Simulation summary

| Formula | Symmetry | Method | Field gradient Vzz (In) [×10²¹ V/m²] | Field gradient's asymmetry (In) | Quadrupole coupling size (In) [MHz] | Highest NQR line (In) [MHz] |
|---|---|---|---|---|---|---|
| rhombohedral Cs<sub>2</sub>TlIn<sub>3</sub>F<sub>12</sub> | R-3m, no. 166 | r²SCAN | -12.9 | 0.20 | 240 | 39.8 |